DFT results

- rhombohedral Pt2K3O6 [R-3]: r2SCAN K 3p electron count per atom (filled states) 6.0, K 3p-band center vs. EF (occupied states) -12.88 eV, Pt 5d electron count per atom (filled states) 7.5, Pt 5d-band center vs. EF (occupied states) -4.11 eV, O 2p electron count per atom (filled states) 4.9, O 2p-band center vs. EF (occupied states) -3.20 eV